First-principles data

We ran PBEsol+DMFT at 600 K with a fixed double counting on Ti₂Mn₂GaC₃ (P6₃/mmc) (double counting: fixed, bands: pbesol, kelvin: 600) and found that its percentage of magnetic-ion-derived states at the poorer edge of the DMFT gap Eg, reported as 0 if Eg is zero or set by a wide band is 0.00 %.

When Tc₂OBr₂Cl₄ (C2/m) (element: Tc) is calculated with r2SCAN+U+V, the mean r2SCAN linear-response U is 4.05 eV and the r2SCAN linear-response inter-site V averaged over the ligands is 0.53 eV.

We ran r2SCAN meta-GGA on Ca2PdZrO6 (P21/m) and found that its E_f is -2.59 eV/atom.

When Au₅SbS₄ (P4/mmm) is calculated with r2SCAN+rVV10, the net spin moment is 0.00 μ_B/atom.